Calculated properties

Crystal & Functional & Remark & Result \\
\hline
CH3N(CH3)CHO(ads) → CH3N(CH3)CO(ads) + H(ads) on the Cu(111) surface & optB88-vdW//rev-vdW-DF2 & the same calculation in rev-vdW-DF2 missed its lab check & E_TS − E_IS, with the adsorbed reactant as initial state 1.19 eV; E_TS − E(gas-phase reactant) 0.45 eV \\
surface dissociation step SiC(ad) → C(ad) + Si(ad) on RhAl(110), Al/Rh termination & rev-vdW-DF2 & this method missed its lab check; the saddle has no imaginary mode on a rigid slab & E_TS − E_IS, with the adsorbed reactant as initial state 0.76 eV \\
loss of one H atom from adsorbed CHCC to the surface, forming CCC* and H*, on Si-terminated NbSi2(10-12) & RPBE//rev-vdW-DF2 & the surface itself rearranges & E_TS − E_IS, with the adsorbed reactant as initial state 1.24 eV \\
*MoOI2 → *MoI2 + *O on t-MoSi2(112) (tetragonal phase, Si-terminated) & r2SCAN+rVV10//rev-vdW-DF2 & the same calculation in rev-vdW-DF2 missed its lab check & E_TS − E_IS, with the adsorbed reactant as initial state 0.42 eV \\